Simulation summary

optB88-vdW//rev-vdW-DF2 gives the decomposition of Co(CO)4* to Co(CO)3* + CO* on H-covered Co/Si-terminated CoSi(100) at 12.8 H/nm² (1.17 nm² of surface per periodic cell) (remark: the same calculation in rev-vdW-DF2 missed its lab check on clean surfaces' barriers; further bonds break past the saddle) an energy of the transition state relative to the gas-phase reactant of -1.03 eV.
RPBE//rev-vdW-DF2 gives the reaction Al(EtCp)(CH3)2* → Al(CH3)2* + (EtCp)* on Al-terminated Ni2Al3(10-11) an energy of the transition state relative to the gas-phase reactant of -0.16 eV.
RPBE//rev-vdW-DF2 predicts that the reaction Rh(acac)3* → Rh(CH3C(O)CHC(CH2)O)(acac)2* + H* on Rh(100) (acac: acetylacetonate) has an energy of the transition state relative to the gas-phase reactant of 1.30 eV.
rev-vdW-DF2 gives Si2H6(ads) → SiH3SiH2(ads) + H(ads) on Me-amd-precovered (2.4 nm⁻²) Ru(10-15) (1.69 nm² cell, Me-amd: N,N'-dimethylacetamidinate) (remark: this method missed its lab check on clean surfaces' barriers; any barrier to entering the layer is left out) an energy of the transition state relative to the gas-phase reactant of -3.96 eV.